Simulation summary

1. ordered ZrIn₀.₅Al₀.₅ (space group I4/mmm, No. 139), Cd_Al defect, 1 in 8: HSEsol density of states within about 0.4 eV of the Fermi level 0.523 states/eV per atom
2. Ni2GaGeO6 (space group R3), neutral Ga vacancy, 40-atom cell: r2SCAN density of states within about 0.4 eV of the Fermi level 0.135 states/eV per atom, spin polarisation near the Fermi level 80.23 %, net spin moment of the cell 9 μB, largest spin moment on one atom 1.478 μB